- oxygen interstitial in melt-quenched amorphous InGaZnO$_4$ (3 K/ps), at a site where it rests at charge 0 as a peroxide ion, with O bonded to Zn at 1.97 Å, Ga at 2.11 Å, In at 2.29 Å, and O bonded to Zn at 2.08 Å, Zn at 2.14 Å: DD-PBE0 (remark: a learned potential made the glass; not checked against measurements, and a related check on crystals missed; a single hole may be bound too weakly; one site in one model; includes a lasting rearrangement of the glass) (0/-) CTL below the CBM 1.23 eV, (0/-) CTL above the VBM 2.30 eV